Ga2GeSiO7 (Cm), on the lattice of In2GeSiO7 | revPBE | calculated smallest direct gap 1.864 eV
ordered PbZr<sub>0.5</sub>Hf<sub>0.5</sub>O<sub>3</sub> (P4mm) | r2SCAN meta-GGA | hole mass (harmonic mean over directions) 0.626 m_e